Simulation summary

- Li4Ba (I4/mmm): DFT-r2SCAN ω<sub>max</sub>(Γ) without LO-TO splitting 297 1/cm, frequency of the lowest-lying optical mode 67 1/cm, frequency of Ba vibrating in phase with its periodic images 59 1/cm
- Ta2B2O7(C2O4) (Cm): DFT-PBE static k value 12.0